Calculated properties

Within DFT (PBE), a neutral Se monovacancy in a sheet of TaSn2S5Se (36-atom simulation cell, with respect to the elemental phases) (remark: doubtful: it includes the strain energy of another functional's geometry) is found to have an energy of formation of 0.66 eV. SnSi5Ge3C3 [Cm] was studied in PET-OMat-S (machine-learned potential), where its volume per atom equals 16.4 A^3/atom. Within DFT (PBEsol), orthorhombic TaTi3Si4 (tantalum titanium silicide) [Pmmm, #47] is found to have a ΔHf of -0.54 eV/atom. Within rVV10, orthorhombic ordered Sn0.5Ge0.5Se [Pmn2_1, #31] is found to have a ΔHf of -0.36 eV/atom. Within DFT-LDA, B27 FeB(001) (film 5.9 angstroms in thickness) (remark: doubtful: it includes the strain energy of another functional's geometry) is found to have a surface energy γ of 3.65 J m-2. antifluorite Li2S(110) (film 8.1 angstroms in thickness) was studied in DFT (PBE), where its average nearest-neighbor distance equals 2.404 Å, its z_max − z_min of the slab's atomic positions equals 5.928 Å and its shortest interatomic distance d_min equals 2.387 Å. Cu substituting for Cd in rock-salt CdS [Fm-3m] (1 in 16) was studied in DFT-LDA (remark: doubtful), where its total spin moment per cell equals 0.000 Bohr magnetons and its largest local spin magnetic moment μ_spin equals 0.000 Bohr magnetons. Within DFT-LDA, a sheet of WSSe [P3m1] (4 layers) (remark: doubtful) is found to have a workfunction of 4.68 eV. Within DFT (PBE), Pb replacing Sn (next to 4 Sn) in trigonal ordered Si0.5Sn0.5 [P3m1, #156] (1/12 substitution) is found to have a substitutional energy of 0.50 eV. Within DFT-LDA, tetragonal Li2MnCoAs2 (lithium manganese cobalt arsenide) [P-4m2, #115] (remark: doubtful) is found to have a magnetization M of 0.19 μ_B/atom. Within DFT (r2SCAN), a neutral Al monovacancy in tetragonal InSc2AlN4 (indium scandium aluminum nitride) [P-4m2, #115] (32 atoms per supercell) is found to have a theoretical widest gap in the density of states around EF of 1.185 eV and a theoretical gap between the highest occupied and lowest unoccupied levels of 0.000 eV. Within DFT (PBE), a neutral K monovacancy in rhombohedral ordered Na0.5K0.5Cl [R-3m, #166] (28 atoms per supercell) is found to have an average outward displacement of the defect's nearest neighbors of 0.123 Å and a largest host-atom relaxation distance of 0.139 Å.